DFT results

magnesium aluminum indium selenide (Mg2Al3InSe8) (R-3m) was studied in r2SCAN meta-GGA, where its electron band mass equals 0.30 m0.